{"compound": "LiCoF₄", "space_group": "P2₁/c", "system": "(010) slab, 7.2 Å film", "method": "WC", "remark": "not the ground state", "net magnetic moment μ [μ_B/atom]": 0.56}
{"compound": "FeAl", "space_group": "Pm3̄m", "system": "(110) slab, 8.3 Å film", "method": "DFT (PBEsol)", "net magnetic moment μ [μ_B/atom]": 0.68}
{"compound": "FeRu", "space_group": "Fd-3m", "method": "r²SCAN+rVV10", "remark": "not the ground state", "net magnetic moment μ [μ_B/atom]": 1.16}
{"compound": "CdO", "system": "(001)-oriented film, about 12 Å thick, with Fe for the outermost Cd", "method": "revPBE", "net magnetic moment μ [μ_B/atom]": 0.83}
{"compound": "BaNbMnAs₂", "space_group": "I4̄m2", "system": "(100) slab, 6.0 Å film", "method": "DFT (PBEsol)", "remark": "doubtful", "net magnetic moment μ [μ_B/atom]": 0.34}
{"compound": "L21 Co₂MnGa", "method": "DFT (PBE)", "net magnetic moment μ [μ_B/atom]": 1.04, "lab value": "saturation moment per atom = 1.02 μB"}
{"compound": "CoPt₂Ni₃", "space_group": "C2/m", "system": "(100) slab, 6.4 Å film", "method": "DFT (PBE)", "net magnetic moment μ [μ_B/atom]": 0.83}
{"compound": "TiAu₂", "space_group": "I4/mmm", "system": "(001) slab, 8.5 Å film", "method": "r2SCAN meta-GGA", "net magnetic moment μ [μ_B/atom]": 0.24}
{"compound": "MnFe₃", "space_group": "R3̄m", "method": "DFT-LDA", "net magnetic moment μ [μ_B/atom]": 1.75}
{"compound": "Ru₂CoSn", "space_group": "Fm3̄m", "system": "(110) slab, 4.4 Å film", "method": "DFT (PBE)", "net magnetic moment μ [μ_B/atom]": 0.72}
{"compound": "FeTe₂", "system": "(010)-oriented film, about 9 Å thick", "method": "r²SCAN+rVV10", "net magnetic moment μ [μ_B/atom]": 0.44}
{"compound": "Co₂PtNi", "space_group": "Cmmm", "method": "r2SCAN meta-GGA", "net magnetic moment μ [μ_B/atom]": 1.23}
{"compound": "VO2", "system": "(001) film, about 7 Å thick", "method": "DFT (PBE)", "net magnetic moment μ [μ_B/atom]": 0.20}
{"compound": "FeCo", "system": "(110) film, about 10 Å thick, with Ti for the outermost Co", "method": "WC", "remark": "doubtful", "net magnetic moment μ [μ_B/atom]": 1.42}
{"compound": "ilmenite TiFeO₃", "space_group": "R3̄", "system": "(101̄1) slab, 8.3 Å film", "method": "DFT (PBEsol)", "net magnetic moment μ [μ_B/atom]": 0.80}
{"compound": "FeNiB2", "system": "(010) film, about 7 Å thick (on the ordered crystal's own axes), with Mn for the outermost Fe", "method": "r2SCAN meta-GGA", "net magnetic moment μ [μ_B/atom]": 0.58}
{"compound": "Mn₂RuGe", "space_group": "Ama2", "system": "(100) slab, 4.1 Å film", "method": "DFT (PBEsol)", "net magnetic moment μ [μ_B/atom]": 1.42}
{"compound": "Mg₂Fe₂Cl₂I₅Br", "system": "two-dimensional crystal", "method": "LAK", "net magnetic moment μ [μ_B/atom]": 0.67}
{"compound": "FeNiPt2", "space_group": "P4/mmm", "method": "BLYP", "net magnetic moment μ [μ_B/atom]": 1.15}
{"compound": "CoCu", "space_group": "P6̄m2", "system": "(112̄0) slab, 3.7 Å film", "method": "vdW-DF-cx", "net magnetic moment μ [μ_B/atom]": 0.89}
{"compound": "Co₂NiFe", "space_group": "P4/mmm", "method": "DFT-LDA", "net magnetic moment μ [μ_B/atom]": 1.66}
{"compound": "CrNi₃", "space_group": "P6̄m2", "method": "DFT (PBEsol)", "net magnetic moment μ [μ_B/atom]": 0.19}
{"compound": "NaLaNi₂O₄", "space_group": "Amm2", "system": "(010) slab, 7.3 Å film", "method": "DFT (PBE)", "remark": "doubtful", "net magnetic moment μ [μ_B/atom]": 0.12}
{"compound": "FeCo₂", "space_group": "P3̄m1", "system": "(0001) slab, 18.5 Å film", "method": "DFT (PBE)", "net magnetic moment μ [μ_B/atom]": 1.95}
{"compound": "Fe₃Co", "space_group": "Immm", "system": "(010) slab, 5.9 Å film", "method": "DFT-LDA", "net magnetic moment μ [μ_B/atom]": 2.46}
{"compound": "Mn₂AsPO₈", "space_group": "Amm2", "method": "DFT (PBE)", "net magnetic moment μ [μ_B/atom]": 0.67}
{"compound": "CaFe2P2", "space_group": "I4/mmm", "system": "(100) surface, 3.8 Å film", "method": "DFT (PBEsol)", "net magnetic moment μ [μ_B/atom]": 0.73}
{"compound": "TiWCo₄", "space_group": "P6̄m2", "method": "DFT-LDA", "net magnetic moment μ [μ_B/atom]": 0.30}
{"compound": "NiAg", "space_group": "P6̄m2", "system": "(112̄0) slab, 9.6 Å film", "method": "revPBE", "remark": "doubtful", "net magnetic moment μ [μ_B/atom]": 0.21}
{"compound": "L10 NiFe", "system": "(110) slab, 8.7 Å film", "method": "RPBE", "net magnetic moment μ [μ_B/atom]": 1.68}
{"compound": "GdPt₃", "system": "(111)-oriented film, about 9 Å thick", "method": "DFT (PBEsol)", "net magnetic moment μ [μ_B/atom]": 1.78}
{"compound": "MnPSe₃", "space_group": "R3̄", "system": "two-dimensional crystal, 1 layer", "method": "DFT-LDA", "remark": "not the ground state", "net magnetic moment μ [μ_B/atom]": 0.92}